First-principles data

| compound | system | functional | remark | layer-averaged bond length for cation layer 1 (layer 1 at the face with the higher vacuum level) [Å] | layer-averaged bond length for cation layer 2 (layer 1 at the face with the higher vacuum level) [Å] | layer-averaged bond length for cation layer 3 (layer 1 at the face with the higher vacuum level) [Å] | layer-averaged bond length for cation layer 4 (layer 1 at the face with the higher vacuum level) [Å] | layer-averaged bond length for cation layer 5 (layer 1 at the face with the higher vacuum level) [Å] | layer-averaged bond length for cation layer 6 (layer 1 at the face with the higher vacuum level) [Å] |
|---|---|---|---|---|---|---|---|---|---|
| a free-standing (010) film of 10 cation layers cut from β (C2/m) Ga2O3 | indexed on a 12.2 × 3.0 × 5.8 Å cell, with 2 × (3 O replaced by 2 N) on each face per 69 Å² cell | r2SCAN+rVV10 | not checked against measurements; it may have no barrier to the lower form; only metastable | 1.873 | 1.926 | 1.895 | 1.924 | 1.928 | 1.928 |
| isolated slab with 8 metal-atom layers built from bulk P21/c Hf₀.₅Zr₀.₅O₂ in the (110) orientation | Hf and Zr in alternate planes, with 3 × (O added as a peroxide) on each face per 38 Å² cell | r2SCAN+rVV10 | not checked against measurements | 2.114 | 2.148 | 2.132 | 2.132 | 2.134 | 2.133 |